Simulation summary

[r²SCAN] cubic PtAl (P213), unsupported (100) film with a thickness of 1.22 nm, made, 10 atomic layers thick, Al/Pt termination on both sides, each cut 0.92 Å above the adjacent Al/Pt layer, ordered H adsorption on the top side at a coverage of 4.2 atoms/nm²: adsorption height of H relative to the highest film atom = 1.52 angstrom, shortest H–Pt adsorbate–substrate distance = 1.60 angstrom